- Ti<sub>2</sub>Sn<sub>3</sub>TaSe<sub>3</sub>S<sub>3</sub> (#173): r2SCAN+rVV10 net magnetic moment μ 0.00 μ_B/atom
- Si<sub>4</sub>N<sub>5</sub> (#12): PBEsol D<sub>calc</sub> 2.92 g/cm³, decomposition energy (negative if stable) 80 meV per atom
- Pb<sub>3</sub>UO<sub>6</sub> (#15): r2SCAN E<sub>form</sub> -2.09 eV/atom
- spinel Ni<sub>2</sub>GeO<sub>4</sub>, neutral O vacancy (VO): r2SCAN+U change in total supercell magnetisation on introducing a vacancy 0.00 μ_B